compound, symmetry, method, remark, result
monoclinic Y6C3N2, C2/m, r2SCAN+rVV10, -, largest local moment 0.07 μB; saturation magnetization 0.01 T; magnitude of the spin polarisation P at the Fermi energy 60 %
tetragonal MoFe3Al6Si2, P4/nmm, DFT-r2SCAN, -, largest local moment 1.24 μB; saturation magnetization 0.00 T; magnitude of the spin polarisation P at the Fermi energy 0.00 %; magnetic energy difference ΔE = E_other − EFM (lowest-energy other order) -114 meV per magnetic atom
orthorhombic Rh3Si, Pmma, DFT-r2SCAN, the magnetic order is undecided, largest local moment 0.77 μB; saturation magnetization 0.24 T; magnitude of the spin polarisation P at the Fermi energy 20 %; magnetic energy difference ΔE = E_other − EFM (lowest-energy other order) 0.1 meV per magnetic atom
triclinic BiCu3O4, P-1, r2SCAN+rVV10, -, largest local moment 0.59 μB; saturation magnetization 0.06 T; magnetic energy difference ΔE = E_other − EFM (lowest-energy other order) -31 meV per magnetic atom
orthorhombic Rb2CrSe2, Immm, r2SCAN+rVV10, -, largest local moment 3.50 μB; saturation magnetization 0.00 T; magnetic energy difference ΔE = E_other − EFM (lowest-energy other order) -2 meV per magnetic atom
MgV2Se4, P-3m1, r2SCAN+rVV10, the magnetic order is undecided, largest local moment 1.84 μB; saturation magnetization 0.00 T; magnetic energy difference ΔE = E_other − EFM (lowest-energy other order) 0.0 meV per magnetic atom
tetragonal Ni4Pd7Zn, P4/mmm, DFT-r2SCAN, -, largest local moment 1.01 μB; saturation magnetization 0.38 T; magnitude of the spin polarisation P at the Fermi energy 80 %; magnetic energy difference ΔE = E_other − EFM (lowest-energy other order) 6 meV per magnetic atom
orthorhombic Fe3V2O8, Cmc21, DFT-HSE06, -, largest local moment 3.96 μB; saturation magnetization 0.00 T
tetragonal VPd6Sn, P4/mmm, DFT-r2SCAN, -, largest local moment 1.70 μB; saturation magnetization 0.00 T; magnitude of the spin polarisation P at the Fermi energy 0.00 %; magnetic energy difference ΔE = E_other − EFM (lowest-energy other order) -18 meV per magnetic atom
trigonal Y5N4, P-3m1, DFT-r2SCAN, -, largest local moment 0.37 μB; saturation magnetization 0.01 T; magnitude of the spin polarisation P at the Fermi energy 3 %; magnetic energy difference ΔE = E_other − EFM (lowest-energy other order) 11 meV per magnetic atom
triclinic CrTiF8, P-1, r2SCAN+U, the magnetic order is undecided, largest local moment 1.55 μB; saturation magnetization 0.05 T; magnetic energy difference ΔE = E_other − EFM (lowest-energy other order) -2 meV per magnetic atom
NiMo2N3, P63/mmc, DFT-r2SCAN, -, largest local moment 1.22 μB; saturation magnetization 0.00 T; magnitude of the spin polarisation P at the Fermi energy 0.00 %; magnetic energy difference ΔE = E_other − EFM (lowest-energy other order) -50 meV per magnetic atom